Calculated properties

With rev-vdW-DF2, we obtain for Ir(C₂H₄) on Zn-precovered Ir(111) (9.7 Zn/nm²) (1.03 nm² cell) a shortest Ir-Zn distance (adsorbate Ir, surface Zn) of 2.62 Å, a shortest Ir(adsorbate)–Ir(surface) bond length of 2.70 Å, a longest Ir-C bond length in the adsorbate of 2.18 Å, a C–H bond length in the adsorbate of 1.09 Å and a C-C bond length of the adsorbed species of 1.42 Å.